PET-MAD corrected by r2SCAN, by classical dynamics gives Li7Al3O8 (space group P-1, No. 2) (element: Li, temperature: 600, vacancies: 2) (remark: an upper limit) a log10 of Li's tracer diffusion coefficient (or its upper limit) at 600 K with 2% of its sites empty, in dynamics under a potential corrected by DFT of -7.51 cm²/s and a log ionic conductivity of Li (or its upper limit) at 600 K with 2% of its sites empty of -2.27 log₁₀ of S/cm.